DFT results

According to DFT (LDA), the point defect Ga_Co in CoSn2 (cobalt distannide) (I4/mcm, tetragonal) (1 in 8) has a density of states within about 0.4 eV of the Fermi level of 0.558 states/eV per atom. At the DFT-r2SCAN level, the point defect Se_P in W3P (I-42m, tetragonal) (25% Se) shows a density of states within about 0.4 eV of the Fermi level of 0.605 states/eV per atom.